Simulation summary

The (11-20) surface of rhombohedral ordered Ta0.5Nb0.5C in R3m (9.3-Å-thick slab) was studied in r2SCAN+SOC (remark: doubtful: it includes the strain energy of another functional's geometry), where its surface energy equals 3.47 J/m2.
Within HISS, the (100) surface of tetragonal La2PdO2 in I4/mmm (7.9-Å-thick slab) is found to have a theoretical Eg^dir of 0.576 eV.